Computed values

Mg- and Ta-codoped o-Hf0.5Zr0.5O2 (Pca2₁), Mg at 3.12% and Ta at 6.25% of the cation sublattice (fully relaxed, one Zr15Hf14Ta2MgO64 special quasirandom structure (SQS), single-domain, x_1 along the long axis and x_3 along P, with P referenced to fluorite) was studied in HSE06 hybrid DFT (remark: not checked against measurements), where its C11 equals 347 GPa, its C22 equals 406 GPa, its C33 equals 399 GPa, its C23 equals 128 GPa, its C13 equals 95 GPa and its C12 equals 131 GPa.